compound & space group & case & method & remark & energy of substitution [eV] \\
\hline
CdS$_2$Te$_2$Zn$_3$ & Cm & silver-for-zinc substitution (site 6 of 6), substitution level 1/12 & vdW-DF3-opt1 & doubtful: it includes the strain energy of another functional's geometry & 0.83 \\
Sb$_2$SnTe$_4$ & R-3m & scandium-for-antimony substitution, substitution level 1/8 & DFT (r2SCAN) & doubtful: it includes the strain energy of another functional's geometry & -3.22 \\
B$_4$Ir$_4$Y & P4$_2$/n & carbon-for-boron substitution, substitution level 1/16 & hybrid DFT (HSE06) & doubtful: it includes the strain energy of another functional's geometry & 2.43 \\
Ag$_2$NbPd$_5$ & I4/mmm & gold-for-palladium substitution (next to 4 Ag, 2 Nb and 6 Pd), substitution level 1/20 & hybrid DFT (HSE06) & doubtful: it includes the strain energy of another functional's geometry & 0.38 \\
Sc4RhPd2In & R-3m & Li substituting for Pd, 1 in 8 & r2SCAN+SOC & - & 1.51 \\
Cs$_2$PdSeTe & Cm & bismuth-for-tellurium substitution, substitution level 1/7 & hybrid DFT (HSE06) & - & 1.77 \\
AgAlTe$_2$ & I-42d & gadolinium-for-silver substitution, substitution level 1/10 & SevenNet-l3i5 (machine-learned potential) & - & -1.49 \\
C$_4$Hf$_2$NbV & P-1 & boron-for-carbon substitution (next to 3 Hf, 1 Nb and 2 V), substitution level 1/16 & hybrid DFT (HSE06) & doubtful: it includes the strain energy of another functional's geometry & 0.39 \\
As$_2$W & C2/m & hafnium-for-tungsten substitution, substitution level 1/12 & r2SCAN+D3(BJ) & - & -2.08 \\
Al$_3$PdZr$_2$ & P6$_3$/mmc & lithium-for-palladium substitution, substitution level 1/6 & PET-OMAD-S (machine-learned potential) & - & 1.99 \\
Ni3Ti-type Pd$_3$Ti & - & ruthenium-for-titanium substitution (site 1 of 2), substitution level 1/12 & DFT (PBEsol) & - & 3.81 \\
Ag$_3$AuSc$_2$ & P4mm & gallium-for-gold substitution, substitution level 1/4 & PET-MAD-S 1.6 (machine-learned potential) & - & 0.75 \\